Calculated properties

With r²SCAN+rVV10, we obtain for Ni2Se3 in Cmcm (lattice parameters set to Pd2Se3 values) an average distance from each atom to its closest neighbor of 2.335 Å and a mean distance d_avg of the 4 nearest atoms from the Ni site of 2.372 Å.
Calculations on Ga2Ir3Ti5 in P3m1 (lattice parameters set to Ti5Cu3Ga2 values) with r2SCAN yield an average distance from each atom to its closest neighbor of 2.690 Å and a mean distance d_avg of the 12 nearest atoms from the Ir site of 2.763 Å.